Calculated properties

Formula & Space group & lab value & Theory & Bulk modulus in the Reuss approximation at 300 K computed with a machine-learned force field [GPa] \\
\hline
BeB2C2 & Pmmn & - & a learned potential, Reuss's bound at 300 K, on a structure that the potential relaxed and DFT didn't & 168.5 \\
Pd3Tl2Se2 & R-3m & - & PET-OMAD, Reuss's bound at 300 K (on a structure that the potential relaxed and DFT didn't) & 60 \\
NaPd3TlS2 & R-3m & - & PET-OMAD, Reuss's bound at 300 K (on a structure that the potential relaxed and DFT didn't) & 55 \\
PrNi2As2 & I4/mmm & - & a learned potential, Reuss's bound at 300 K, on a structure that the potential relaxed and DFT didn't & 114.4 \\
LaPt & Pnma & - & PET-MAD, Reuss's bound at 300 K (on a structure that the potential relaxed and DFT didn't) & 84 \\
strontium trisulfide & Pc & - & PET-OMAD, Reuss's bound at 300 K (on a structure that the potential relaxed and DFT didn't) & 31 \\
BaMg2Sb2 & P-3m1 & - & a learned potential, Reuss's bound at 300 K, on a structure that the potential relaxed and DFT didn't & 40.6 \\
Sc3SnB & Pm-3m & - & a learned potential, Reuss's bound at 300 K, on a structure that the potential relaxed and DFT didn't & 86 \\
Cu5Te2Br & P212121 & - & a learned potential, Reuss's bound at 300 K, on a structure that the potential relaxed and DFT didn't & 55.7 \\
Pd3Hg2S2 & R-3m & - & PET-OMAD, Reuss's bound at 300 K (on a structure that the potential relaxed and DFT didn't) & 71 \\
Co3Ge7 & Im-3m & - & a learned potential, Reuss's bound at 300 K, on a structure that the potential relaxed and DFT didn't & 122.1 \\
Co3RuAs12 & R-3 & - & a learned potential, Reuss's bound at 300 K, on a structure that the potential relaxed and DFT didn't & 121.9 \\
LaRu2Ge2 & I4/mmm & - & PET-OMat, Reuss's bound at 300 K (on a structure that the potential relaxed and DFT didn't) & 112 \\
La4Ir3 & I-43d & - & a learned potential, Reuss's bound at 300 K, on a structure that the potential relaxed and DFT didn't & 79 \\
Hf3BN & R-3m & - & PET-OMAD, Reuss's bound at 300 K (on a structure that the potential relaxed and DFT didn't) & 159 \\
La7Lu & Fm-3m & - & a learned potential, Reuss's bound at 300 K, on a structure that the potential relaxed and DFT didn't & 30.5 \\
LaB6 & Pm-3m & bulk modulus 163.2 GPa (single crystal, 300 K, from measured elastic constants, sound velocity) & PET-OMat, Reuss's bound at 300 K (on a structure that the potential relaxed and DFT didn't) & 173 \\